Computed values

At the rMS-RPBEl level, 1T-palladium diselenide (space group No. 164) shows a theoretical band gap of 0.0 eV. Experiment gives PdSe2 (Pbca) a band gap of 0.4 eV (thermal gap).